{"formula": "Co2Mn5", "sg": "R-3m, no. 166", "xc": "DFT (r2SCAN)", "V/N [Å3/atom]": 12.7}
{"formula": "YNi4As", "sg": "Cmmm", "xc": "DFT (r2SCAN)", "V/N [Å3/atom]": 13.7}
{"formula": "ZrNb2Pd9", "sg": "I4/mmm", "xc": "DFT (r2SCAN)", "V/N [Å3/atom]": 15.5}
{"formula": "PbTl6Cl8", "sg": "R-3, no. 148", "xc": "r2SCAN+rVV10", "V/N [Å3/atom]": 31.3}
{"formula": "Tc2CuBa3O9", "sg": "C2/m, no. 12", "xc": "DFT (r2SCAN)", "V/N [Å3/atom]": 13.3}
{"formula": "RhSe6Cl3", "sg": "R-3c, no. 167", "xc": "r2SCAN+rVV10", "V/N [Å3/atom]": 23.5}
{"formula": "KFeGe2O6", "sg": "C2/c", "xc": "r2SCAN+U", "V/N [Å3/atom]": 12.6}
{"formula": "LaCeN2I", "sg": "P21/m", "xc": "r2SCAN+rVV10", "V/N [Å3/atom]": 24.5}
{"formula": "Zr2PdCu2", "sg": "P4/mbm", "xc": "DFT (r2SCAN)", "V/N [Å3/atom]": 16.7}
{"formula": "Sc2Pt4ZnSi3", "sg": "P-4m2", "xc": "DFT (r2SCAN)", "V/N [Å3/atom]": 16.4}
{"formula": "NiFeLa2Ge4", "sg": "Amm2, no. 38", "xc": "DFT (r2SCAN)", "V/N [Å3/atom]": 19.8}
{"formula": "CuNa2F5", "sg": "Imm2, no. 44", "xc": "DFT (r2SCAN)", "V/N [Å3/atom]": 14.6}